Computed values

formula; symmetry; system; theory; remark; largest spin moment on one atom [μB]
CsRb₂V₂F₉; P6₃/mmc, no. 194; -; PBE+U; -; 1.890
MoReTe₄; P6̄m2, no. 187; at 2 GPa; DFT (PBE); doubtful; 0.562